First-principles data

| Crystal | Symmetry | Functional | Remark | Result |
|---|---|---|---|---|
| KHg5Br11 | C2/m | r2SCAN+rVV10 | - | distance to the convex hull 6 meV/atom; E_coh 1.94 eV/atom; density ρ 6.01 g cm⁻³; energy of formation including the spin-orbit interaction -0.706 eV/atom |
| CdO | P6_3/mmc | r2SCAN | - | DOS effective mass m_d* of the conduction band 0.11 m0; CB effective density of states at 300 K 9.6e+17 cm⁻³; energy separation to the next conduction band 4.65 eV; effective hole mass 1.1 m0; valence-band density-of-states effective mass 4.7 m0; effective DOS N_v (T = 300 K) 2.6e+20 cm⁻³ |
| GaAlCr2O6 | R3 | r2SCAN+U | - | electron effective mass m* 2.50 m0 |
| CaAg2Si2 | P4/nmm | r2SCAN | - | calcium electric field gradient (V_zz) 1.21 ×10²¹ V/m²; EFG asymmetry parameter η at the Ca site 0.00; Ca NQCC (absolute value) 1.19 MHz; highest Ca NQR frequency 0.256 MHz |
| CaAu5In | I-4m2 | r2SCAN | - | ħω_p 4.86 eV; rms electron group velocity at E_F 7.50 ×10⁵ m/s; interconnect figure of merit ρλ 17.6 ×10⁻¹⁶ Ω m²; ω_p,min 4.59 eV; maximum plasma frequency 4.98 eV; resistivity scaling figure of merit ρλ for the best axis 16.6 ×10⁻¹⁶ Ω m² |
| Rb3Li2VF9 | C2/m | r2SCAN+U | - | lithium electric field gradient (V_zz) 0.25 ×10²¹ V/m²; EFG asymmetry parameter η at the Li site 0.01; Li NQCC (absolute value) 0.243 MHz; highest Li NQR frequency 0.122 MHz; vanadium electric field gradient (V_zz) 11.2 ×10²¹ V/m²; EFG asymmetry parameter η at the V site 0.10 |
| CrF5 | C2/c | HSE06 | - | highest Cr on-site moment magnitude within atom-centered spheres 0.82 μB |
| RbK2CeCl6 | P2_1/c | r2SCAN+U | - | mean energy of the filled cerium 4f states measured from the valence band edge -0.23 eV; Cl 3p electron count per atom (filled states) 5.6; mean energy of the filled chlorine 3p states measured from the valence band edge -2.93 eV |
| C9H18Cl4N3O2P3 | P-1 | r2SCAN+rVV10 | - | E_form -0.41 eV/atom |
| LiCdPuO5 | C2/c | r2SCAN+U | - | magnetization M 0.00 μB/atom |
| Nb4InC2Sb | P-6m2 | r2SCAN | metallic, and in good metals electrons carry most of the heat | Pugh's ductility index (B/G) 1.76; speed of longitudinal sound waves 6.05 km s⁻¹; transverse speed of sound 3.44 km s⁻¹; mean sound velocity v_m 3.82 km s⁻¹; Debye temperature θ_D 452 K; minimum lattice thermal conductivity 1.1 W m-1 K-1 |
| CaBi2(O2)(PO4)2 | Fdd2 | r2SCAN shifted to the HSE06 gap | - | static index of refraction (electronic only) 1.91; electronic dielectric constant 3.64; real refractive index (589 nm) 1.97; double refraction at long wavelengths 0.056; 589 nm birefringence 0.087; Abbe number 17 |
| Sr2ZrPt7Ge3 | I-4m2 | r2SCAN | - | Zr 4d electron count per atom (filled states) 2.9; band center ε_4d − E_F of occupied Zr states -3.87 eV; Pt 5d electron count per atom (filled states) 9.0; band center ε_5d − E_F of occupied Pt states -3.72 eV; Ge 4s electron count per atom (filled states) 1.5; band center ε_4s − E_F of occupied Ge states -9.20 eV |
| LaCrWO6 | P-31c | r2SCAN+U shifted to the HSE06 gap | - | index of refraction at 589 nm for light polarized perpendicular to the c-axis 2.19; n_c(589 nm) 2.12 |
| MgGaAlS4 | Imma | r2SCAN + SOC | - | VB spin splitting 0.00 meV; VB spin-splitting coefficient α 0.00 eV Å; spin splitting of the conduction band 0.00 meV; linear spin-splitting coefficient of the conduction band 0.00 eV Å |
| Li2PuAt6 | P-31m | r2SCAN+rVV10 | - | calculated energy gap 0.45 eV |